r²SCAN predicts that hexagonal BaGeSb [P6̄m2] (remark: doubtful) has a density of states within about 0.2 eV of the Fermi energy of 0.440 states/eV per atom and a mean Fermi velocity ⟨v_F⟩ of 6.612 10⁵ m/s.
r²SCAN gives tetragonal ordered K₁.₅Na₀.₅O [P4̄m2] an enthalpy of formation of -1.19 eV atom⁻¹.
r²SCAN predicts that cubic CsRbNaAlH₆ [F4̄3m] ((001) plane strained biaxially by -0.5%) has a static ε_r of 8.2.
HSE gives tetragonal GaAl₂P₂Sb [I4̄m2] (under 1 GPa) a calculated energy gap of 1.60 eV.
GGA-PBEsol gives tetragonal ZrIr₂Li [P4/mmm] a bulk elastic modulus of 188 GPa.
HISS gives monoclinic Ag₃AuAl [Cm] a V/N of 17.1 Å³ per atom.
GGA-PBEsol gives orthorhombic Cu₅Al [Cmmm] a V/N of 11.8 Å³ per atom.
GGA-PBEsol gives cubic ZnTa₂N₄ [Fd3̄m] (remark: doubtful: the gap is so narrow that the bands may be inverted) a conduction-band effective mass of 0.14 m_e.
r²SCAN predicts that monoclinic In₄HgSeTe₂ [P2/m] (under 1 GPa) has a maximum first-shell bond length around selenium of 2.964 angstrom and a relative change in volume ΔV/V_0 of -2.309 %.
HSE predicts that tetragonal ordered Cs₀.₅Rb₀.₅MgBi [P4mm] has a V/N of 37.7 Å³ per atom.
GGA-PBEsol gives tetragonal BaCu₂As₂ [P4/nmm] ([001], [100] shear strain component = +3.6%) a density of states within about 0.2 eV of the Fermi energy of 0.380 states/eV per atom, an E_strain of 4.925 meV/atom and a tangential stress of 2.260 GPa.
GGA-PBEsol predicts that tetragonal ZnSnBi₂ [I4̄2d] has a V/N of 34.1 Å³ per atom.
r²SCAN predicts that BaMgS2O8 [R-3] (+2.4% biaxial strain in the (10-10) plane, other dimensions held) has a lowest optical-branch frequency at the BZ center (negative for an imaginary mode) of 79.11 cm⁻¹, a ⟨ε_∞⟩ of 2.575 and a zero-frequency electronic refractive index (directional average) of 1.605.
GGA-PBEsol gives monoclinic ordered Hf₀.₇₅Zr₀.₂₅S₂ [P2/m] (remark: doubtful: two programs disagree under PBEsol) a V/N of 22.2 Å³ per atom.
MACE-MPA-0+D3(BJ) (machine-learned potential) predicts that tetragonal ordered Ag₂Te₀.₅Se₀.₅ [P4mm] has a V/N of 24.7 Å³ per atom.
PET-MAD-S 1.6 (machine-learned potential) predicts that MgHgTe2 [C2/m] has a bulk elastic modulus of 19 GPa.